{"formula": "Al3InS4Se2", "sg": "Cm", "xc": "r2SCAN", "ΔH_f [eV/atom]": -1.1}
{"formula": "HfZrNb2Ge2", "sg": "I4mm, #107", "xc": "LDA", "density of states within about 0.2 eV of the Fermi energy [states/eV per atom]": 0.476}
{"formula": "SrMg3Cu2", "sg": "P6/mmm, #191", "xc": "rev-vdW-DF2", "ΔH_f [eV/atom]": -0.1}
{"formula": "Sn2OFBr", "sg": "Cmme, #67", "case": "shear strain of +5.4% between the [010] and [001] directions", "xc": "r2SCAN", "remark": "without LO-TO splitting", "ω_max(Γ) [cm-1]": 427}
{"formula": "ScHfP2", "sg": "P4/mmm, #123", "xc": "rev-vdW-DF2", "density of states within about 0.2 eV of the Fermi energy [states/eV per atom]": 0.334, "mean carrier speed at the Fermi energy [10⁵ m/s]": 7.329}
{"formula": "MgCd3Zn2Se6", "sg": "P3m1, #156", "xc": "r2SCAN", "lowest q = 0 optical phonon frequency ν_opt (minus sign if imaginary) [cm-1]": 23.48, "directionally averaged lattice thermal conductivity κ_L at 300 K [W/m-K]": 4.447, "lattice thermal conductivity κ_⊥ (normal to c) at 300 K [W/m-K]": 5.065, "directionally averaged lattice thermal conductivity at 300 K without isotope scattering [W/m-K]": 4.563}
{"formula": "HfZrS3Te", "sg": "P3m1, #156", "xc": "LDA", "density of states within about 0.2 eV of the Fermi energy [states/eV per atom]": 0.240}
{"formula": "Hg2Cd3S4Se", "sg": "R3m, #160", "case": "(0001)-plane biaxial strain: +2%", "xc": "PBEsol", "total energy per atom referenced to zero strain [meV atom⁻¹]": 5.787, "average in-plane stress (σ_xx + σ_yy)/2 (tensile > 0) [GPa]": 1.799}